DFT results

optB88-vdW//rev-vdW-DF2 predicts that RhH(PF$_3$)$_4$ on Rh(111) with 7.6 preadsorbed H atoms per nm² (slab area 1.57 × 10⁻¹⁴ cm² per cell) (remark: the same calculation in rev-vdW-DF2 missed its lab check on clean surfaces; it binds differently on the clean surface) has a coverage-induced change in adsorption energy from the clean surface (positive if weaker) of -0.23 eV. optB88-vdW//rev-vdW-DF2 gives C$_6$H$_6$ on Mo(321) with 16.2 preadsorbed O atoms per nm² (slab area 1.11 × 10⁻¹⁴ cm² per cell) (remark: the same calculation in rev-vdW-DF2 missed its lab check on clean surfaces; it binds differently on the clean surface) a coverage-induced change in adsorption energy from the clean surface (positive if weaker) of 1.45 eV. RPBE//rev-vdW-DF2 predicts that an adsorbed oxygen atom on an iridium (211) surface already bearing 1.6 acetylacetonate groups per square nanometer (1.82 nm² cell, acac: acetylacetonate) (remark: the same calculation in rev-vdW-DF2 missed its lab check on clean surfaces; the layer has a lower arrangement that the search missed; the search may have missed a lower arrangement of the layer; the clean surface's cell may differ in width) has a coverage-induced change in adsorption energy from the clean surface (positive if weaker) of 0.05 eV.